First-principles data

When perovskite-phase BaTiO3 with Sn occupying 3 of the Ti sites in 8 formula units (one quasi-random cell, stress-free, space group Cm, pseudocubic axes a ≤ b ≤ c) is calculated with PBEsol on r²SCAN+rVV10 geometries (remark: not checked against measurements), the average BEC of Ti along a is 5.85 e, the average Born dynamical charge of Ti along b is 5.78 e, the site-averaged BEC of Ti along c is 5.78 e, the average BEC of O along a is -2.79 e, the average Born dynamical charge of O along b is -2.73 e and the site-averaged BEC of O along c is -2.73 e.